Bi₂Sb₂STe₅ (#10); sX-LDA (remark: doubtful: the gap is so narrow that the bands may be inverted); electron effective mass: 0.10 m_e
LiZnCdGaSe4 (I-4); TASK; electron effective mass: 0.23 m_e